ScCuSrSe$_{3}$ in Pnma; r²SCAN; mean Bader basin volume (Sr): 19.2 Å³; mean Bader basin volume (Cu): 13.6 Å³; mean Bader basin volume (Sc): 10.8 Å³; mean Bader basin volume (Se): 32.1 Å³
Zr6MoSb2 in P-62m; r²SCAN; states at the Fermi level per eV per atom of its element (Zr 4d): 0.70; states at the Fermi level per eV per atom of its element (Mo 4d): 0.53; states at the Fermi level per eV per atom of its element (Sb 5s): 0.007; states at the Fermi level per eV per atom of its element (Sb 5p): 0.078